DFT results

HSE06 predicts that C11H9Cl2NO5 (P-1) has a calculated direct band gap of 2.35 eV and a bandgap calculated with spin–orbit coupling (SOC) of 2.35 eV.